Computed values

When an ordered monolayer of the silanetriol C11H27NO3Si (O-H* + R-Si(OH)3 → O-Si(OH)2R* + H2O, R = 11-aminoundecyl) on 4H-SiC(0001) with one OH on every top-layer Si atom (grafting density 3.49 molecules/nm², 2 per simulation cell) is calculated with BEEF-vdW on rev-vdW-DF2 geometries (remark: not checked against measurements; on the hexagonally stacked one of this polytype's two terraces; the silanes aren't cross-linked), the reaction energy per molecule (from the uncoated surface and the gas, negative if favourable) is -0.71 eV.